Calculated properties

Q: What does BEEF-vdW give for the Cd_{Ga} defect (site 4 of 4) in indium gallium aluminum arsenide InGa4Al3As8 [No. 6] (sublattice concentration 1/16) (remark: doubtful: it includes the strain energy of another functional's geometry)?
A: The substitution energy is 1.09 eV.

Q: What does PBEsol give for the In_{Zn} defect in cubic trizinc dinitride (sublattice concentration 1/24) (remark: doubtful)?
A: The substitution energy is 1.23 eV.

Task: estimate the r2SCAN+D3(BJ) result for the Mg_{Sb} defect in BiSbAs2 [No. 160] (sublattice concentration 1/7).
Answer: substitution energy -0.82 eV

Q: What does MACE-MPA-0 (machine-learned potential) give for the In_{Si} defect (next to 3 C) in Ge2SiC [No. 6] (sublattice concentration 1/6)?
A: The substitution energy is 0.96 eV.

Task: estimate the SevenNet-0 (machine-learned potential) result for the Bi_{Sb} defect (site 4 of 5) in In7PAsSb5 [No. 1] (sublattice concentration 1/10).
Answer: substitution energy 0.33 eV

Task: estimate the r2SCAN+D3(BJ) result for the Sb_{Sn} defect (site 1 of 2) in magnesium tin zinc oxide Mg3Sn2ZnO6 [No. 6] (sublattice concentration 1/4) (remark: doubtful).
Answer: substitution energy 1.68 eV

Task: estimate the SevenNet-l3i5 (machine-learned potential) result for the Cu_{Ni} defect in platinum palladium nickel silicide PtPdNi2Si2 [No. 99] (sublattice concentration 1/8).
Answer: substitution energy 0.76 eV

Q: What does r2SCAN give for the Cd_{Si} defect in yttrium silicide Y5Si3 [No. 193] (sublattice concentration 1/18)?
A: The substitution energy is 1.84 eV.